Task: estimate the hybrid DFT (HSE06) result for a neutral Ga vacancy defect in Ga₂Mg (Fd3̄m) (periodic cell with 48 atoms).
Answer: DOS within ~0.4 eV of EF 0.363 states/eV per atom

Task: estimate the SG4 result for the neutral Zr self-interstitial in ZrCuTlSe₃ (Cmcm) (pure-element reservoirs, 36-atom supercell) (remark: doubtful: it includes the strain energy of another functional's geometry).
Answer: formation energy 0.7 eV

Task: estimate the DFT (PBEsol) result for Zn3Cd5S8 (Pm).
Answer: formation energy per atom -0.7 eV/atom

Q: What does DFT (PBEsol) give for AuNiPt₄ (P4/mmm) (remark: without LO-TO splitting)?
A: The highest optical phonon frequency at Γ is 246 cm^-1.

Q: What does hybrid DFT (HSE06) give for a neutral Al vacancy defect in Al₃Cu₂NiY₃ (P31m) (periodic cell with 27 atoms)?
A: The DOS within ~0.4 eV of EF is 0.544 states/eV per atom.

Q: What does MACE-MPA-0 (machine-learned potential) give for a neutral P antisite on the As site (next to 4 Ga) in Ga₃InP₂As₂ (P3m1) (pure-element reservoirs, 32-atom supercell)?
A: The formation energy is -0.1 eV.

Q: What does DFT (PBEsol) give for a Se dopant on a B site in W₂B (I4/mcm) (1/8 substitution)?
A: The DOS within ~0.4 eV of EF is 0.567 states/eV per atom.

Task: estimate the SevenNet-l3i5 (machine-learned potential) result for a Ge dopant on a C site (next to 6 Zr) in Al₂Zr₃HfC₂ (P3m1) (1/8 substitution).
Answer: substitution energy 2.2 eV

Task: estimate the hybrid DFT (HSE06) result for a (112̄0)-oriented surface of MoCrCN (P3m1) (4.2 Å thick).
Answer: WF 4.2 eV

Task: estimate the hybrid DFT (HSE06) result for a Nb dopant on a Ta site in Co₄FeTa (F4̄3m) (1/4 substitution).
Answer: substitution energy 0.1 eV

Task: estimate the DFT (PBEsol) result for a Cd dopant on a Ca site in Au₄Y₂MgCa (R3̄m) (1/4 substitution).
Answer: substitution energy 0.5 eV

Q: What does DFT (r2SCAN) give for a (001)-oriented surface of Al₃Ga₂Mg₂ (C2/m) (13.3 Å thick)?
A: The WF is 4.2 eV.